First-principles data

methylated a-SiO2 (SiOCH model) with 2.8 Si-CH3 and 1.4 OH per nm², reaction HCOOH → CH2O2(CH3)* (in which the surface's Si-C bond parts, with what it took from the surface in brackets), 1.45 nm² periodic slab model / optB88-vdW//r2SCAN+rVV10 (remark: not checked against measurements; one patch of a glass that a learned potential made; the slab may have a lower form) / reaction energy from the separated reactants to the adsorbed products -1.08 eV
dissociation of adsorbed Al(CH3)2F into adsorbed Al(CH3)2 and F on W(110) / rev-vdW-DF2 (remark: this method puts whole depositions too far uphill; a bond is so stretched that an adsorbate may be little more than its pieces) / reaction energy at infinite separation of the adsorbed species 0.60 eV
the reaction CH3CH(CH3)O* → CH3CHCH3* + O* on Si-terminated C54-TiSi2(111) / rev-vdW-DF2 (remark: not checked against measurements) / reaction energy at infinite separation of the adsorbed species -0.67 eV
the reaction CHCCHC(C)CHC* → CCHC(C)CHC* + CH* on Ru(10-11) / r2SCAN+rVV10//rev-vdW-DF2 (remark: not checked against measurements) / reaction energy at infinite separation of the adsorbed species -1.11 eV